Computed values

## Ca2 Hf1 Ni1 O6 in P2₁/c, monoclinic, element: O, face: (1 1 -2)
r²SCAN results
energy of a vacancy of O in a face: 0.01 eV

## Fe2 La4 Mg1 O12 in R3̄, rhombohedral, element: O
r2SCAN+U results
energy of a vacancy of O in a face: 1.19 eV

## Sr8MgV3O16 in C2/m, element: O
r2SCAN+U results
energy of a vacancy of O in a face: 3.52 eV

## Ba3 O18 Pa1 Ta5 in P321, trigonal, element: O
r²SCAN results
energy of a vacancy of O in a face: 5.75 eV